## a-InGaZnO<sub>4</sub> at a low density of 5.24 g/cm³, O atom (bonded to 2 In and 1 Ga at 1.82 to 2.12 Å), pristine structure from quench run 4
HSE06 on r2SCAN geometries results
remark: such values missed their lab check; a learned potential made the glass
¹⁷O NMR quadrupolar coupling parameter C_Q: 5.95 MHz